With r2SCAN on HSE06 geometries, we obtain for the C-Sb pair (C$_{i}$–Sb$_{Si}$) in Si (charge +2, spin 1/2, about Cs symmetry, nucleus: Sb with 4 Si at 2.57 to 2.68 Å, part of the defect, 3.86 Å from the atom with the most spin) (remark: the isotropic part lacks core polarization; in a test radical the isotropic part was over 25% off the all-electron value) an A$_{iso}$(¹²¹Sb) of -18.3 MHz and an axial hyperfine parameter b of ¹²¹Sb (A∥ = A$_{iso}$ + 2b) of 0.86 MHz.

Calculations on substitutional Sb on the Ga site (Sb$_{Ga}$) in GaN (charge +1, spin 1/2, about C3v symmetry, nucleus: Sb with 4 N at 2.07 to 2.12 Å, part of the defect, 2.12 Å from the atom with the most spin) with PBEsol on HSE06 geometries (remark: the isotropic part lacks core polarization; in a test radical the isotropic part was over 25% off the all-electron value) yield an A$_{iso}$(¹²¹Sb) of 8319 MHz and an axial hyperfine parameter b of ¹²¹Sb (A∥ = A$_{iso}$ + 2b) of -1.20 MHz.

Calculations on Sb on Si's site in β-Si3N4 (P63/m) (charge 0, spin 1/2, about Cs symmetry, nucleus: Sb with 4 N at 1.99 to 2.03 Å, part of the defect and with the most spin) with r2SCAN on HSE06 geometries (remark: this charge is never the stable one; the isotropic part lacks core polarization; in a test radical the isotropic part was over 25% off the all-electron value) yield an A$_{iso}$(¹²¹Sb) of 10192 MHz and an axial hyperfine parameter b of ¹²¹Sb (A∥ = A$_{iso}$ + 2b) of 128 MHz.

Calculations on Sb on Si's site in Si2N2O (Cmc21) (charge 0, spin 1/2, about C1 symmetry, nucleus: Sb with 1 O at 1.98 Å and 3 N at 1.99 to 2.02 Å, part of the defect and with the most spin) with DD-PBE0 on HSE06 geometries (remark: the isotropic part lacks core polarization) yield an A$_{iso}$(¹²¹Sb) of 8996 MHz and an axial hyperfine parameter b of ¹²¹Sb (A∥ = A$_{iso}$ + 2b) of 160 MHz.